{"formula": "MgGaO(BO3)", "sg": "Pnma", "case": "(210) surface", "xc": "r2SCAN+rVV10", "semilocal electron affinity [eV]": 2.56, "semilocal ionisation energy [eV]": 6.69}
{"formula": "Li2NbOF5", "sg": "Cm", "case": "(010) face", "xc": "r2SCAN+rVV10", "semilocal electron affinity [eV]": 3.28, "semilocal ionisation energy [eV]": 8.05}
{"formula": "In2Te5 (diindium pentatelluride)", "sg": "Cc", "case": "(001) face", "xc": "r2SCAN+rVV10", "semilocal electron affinity [eV]": 3.90, "semilocal ionisation energy [eV]": 5.02}
{"formula": "PbGeS2", "sg": "Pmc21", "case": "(110) face", "xc": "r2SCAN+rVV10", "semilocal electron affinity [eV]": 3.60, "semilocal ionisation energy [eV]": 4.88}
{"formula": "NaTbZnSe3", "sg": "Cmcm", "case": "(010) surface", "xc": "r2SCAN+rVV10", "remark": "4f levels left out", "semilocal electron affinity [eV]": 2.25, "semilocal ionisation energy [eV]": 4.67}
{"formula": "K2SrSnSe4", "sg": "I-42m", "case": "(110) face", "xc": "r2SCAN+rVV10", "remark": "about 2.3 eV more on a face of like energy", "semilocal electron affinity [eV]": 1.61, "semilocal ionisation energy [eV]": 3.96}
{"formula": "Tl2SnCl4F2", "sg": "C2/m", "case": "(110) face", "xc": "r2SCAN+rVV10", "semilocal electron affinity [eV]": 3.86, "semilocal ionisation energy [eV]": 7.90}
{"formula": "diopside (calcium magnesium metasilicate)", "sg": "C2/c", "case": "(110) face", "xc": "r²SCAN", "remark": "about 0.9 eV more on a face of like energy", "semilocal electron affinity [eV]": 1.78, "semilocal ionisation energy [eV]": 7.74}
{"formula": "Cu3VO4 (copper(I) vanadate)", "sg": "I-42m", "case": "(100) face", "xc": "r2SCAN+rVV10", "remark": "a learned potential puts a cut that couldn't be used 0.29 J/m² lower; the crystal distorts in a learned potential", "semilocal electron affinity [eV]": 5.54, "semilocal ionisation energy [eV]": 5.94}
{"formula": "SrCa3Mg4Si8O24", "sg": "P2", "case": "(011) face", "xc": "r²SCAN", "semilocal electron affinity [eV]": 1.73, "semilocal ionisation energy [eV]": 7.64}
{"formula": "Bi3SbO7", "sg": "P-1", "case": "(110) face", "xc": "r²SCAN", "semilocal electron affinity [eV]": 1.98, "semilocal ionisation energy [eV]": 4.82}
{"formula": "K2CdO2", "sg": "Pbcn", "case": "(100) face", "xc": "r2SCAN+rVV10", "semilocal electron affinity [eV]": 1.34, "semilocal ionisation energy [eV]": 3.17}
{"formula": "SrGeSe2", "sg": "Pmc21", "case": "(110) surface", "xc": "r2SCAN+rVV10", "remark": "about 0.4 eV more on a face of like energy", "semilocal electron affinity [eV]": 3.46, "semilocal ionisation energy [eV]": 4.35}
{"formula": "Cd4Te2SeS", "sg": "I-42m", "case": "(110) face", "xc": "r2SCAN+rVV10", "semilocal electron affinity [eV]": 4.76, "semilocal ionisation energy [eV]": 5.69}
{"formula": "Ag2MgGeO4", "sg": "I-4", "case": "(100) face", "xc": "r2SCAN+rVV10", "semilocal electron affinity [eV]": 5.90, "semilocal ionisation energy [eV]": 6.66}
{"formula": "BiZrO4", "sg": "P-1", "case": "(01-1) face", "xc": "r2SCAN+rVV10", "remark": "about 0.4 eV less on a face of like energy", "semilocal electron affinity [eV]": 4.86, "semilocal ionisation energy [eV]": 6.16}
{"formula": "calcite-type gallium borate", "case": "(10-14) face", "xc": "r2SCAN+rVV10", "semilocal electron affinity [eV]": 3.44, "semilocal ionisation energy [eV]": 8.50}
{"formula": "zinc-blende BePo", "sg": "F-43m", "case": "(110) surface", "xc": "r2SCAN+rVV10", "semilocal electron affinity [eV]": 2.97, "semilocal ionisation energy [eV]": 4.86}
{"formula": "CaBi2Te4", "sg": "R-3m", "case": "(0001) surface", "xc": "r2SCAN+rVV10", "semilocal electron affinity [eV]": 4.18, "semilocal ionisation energy [eV]": 5.07}
{"formula": "Sr2TaO3N", "sg": "Immm", "case": "(001) face", "xc": "r2SCAN+rVV10", "semilocal electron affinity [eV]": 1.58, "semilocal ionisation energy [eV]": 2.62}
{"formula": "MgAlH5", "sg": "C2221", "case": "(001) face", "xc": "r²SCAN", "semilocal electron affinity [eV]": 2.61, "semilocal ionisation energy [eV]": 6.53}
{"formula": "LiGeON", "sg": "Pca21", "case": "(010) face", "xc": "r2SCAN+rVV10", "semilocal electron affinity [eV]": 2.10, "semilocal ionisation energy [eV]": 6.18}
{"formula": "Bi2GeTe4", "sg": "R-3m", "case": "(0001) face", "xc": "r2SCAN+rVV10", "semilocal electron affinity [eV]": 4.23, "semilocal ionisation energy [eV]": 4.76}
{"formula": "MgZrN2", "sg": "I41/amd", "case": "(001) face", "xc": "r²SCAN", "semilocal electron affinity [eV]": 3.36, "semilocal ionisation energy [eV]": 4.37}
{"formula": "La2O2Te (lanthanum oxytelluride)", "sg": "I4/mmm", "case": "(103) face", "xc": "r2SCAN+rVV10", "semilocal electron affinity [eV]": 1.85, "semilocal ionisation energy [eV]": 4.35}
{"formula": "BiScSe3", "sg": "P21/m", "case": "(10-1) face", "xc": "r2SCAN+rVV10", "semilocal electron affinity [eV]": 4.51, "semilocal ionisation energy [eV]": 5.67}
{"formula": "YWO4Br", "sg": "P-1", "case": "(010) surface", "xc": "r²SCAN", "remark": "about 0.5 eV less on a face of like energy", "semilocal electron affinity [eV]": 3.61, "semilocal ionisation energy [eV]": 6.70}
{"formula": "CdAlSbTe", "sg": "R3m", "case": "(11-20) face", "xc": "r2SCAN+rVV10", "semilocal electron affinity [eV]": 3.83, "semilocal ionisation energy [eV]": 5.22}
{"formula": "GaTiTaO6", "sg": "P42nm", "case": "(110) face", "xc": "r2SCAN+rVV10", "semilocal electron affinity [eV]": 5.42, "semilocal ionisation energy [eV]": 7.74}
{"formula": "SrNb2O6", "sg": "Fm-3m", "case": "(311) surface", "xc": "r2SCAN+rVV10", "remark": "the crystal distorts in a learned potential", "semilocal electron affinity [eV]": 4.96, "semilocal ionisation energy [eV]": 6.89}
{"formula": "CdGaPS", "sg": "R3m", "case": "(11-20) surface", "xc": "r2SCAN+rVV10", "semilocal electron affinity [eV]": 3.91, "semilocal ionisation energy [eV]": 5.75}
{"formula": "malayaite (CaSnSiO5)", "case": "(100) face", "xc": "r²SCAN", "semilocal electron affinity [eV]": 2.88, "semilocal ionisation energy [eV]": 7.15}